Calculated properties

At the r²SCAN level, HfRhGe [#189] shows a calculated band gap of 0.00 eV.